DFT results

DFT (r2SCAN) predicts that CuBe2GaTe4 (I-4) (temperature: 300) has a κ$_L$,c(300 K) from DFT (r2SCAN) + phonon BTE of 16.93 W m⁻¹ K⁻¹. DFT (r2SCAN) predicts that In5P3S3 (Cm) (temperature: 300) has a κ$_L$,c(300 K) from DFT (r2SCAN) + phonon BTE of 10.38 W m⁻¹ K⁻¹.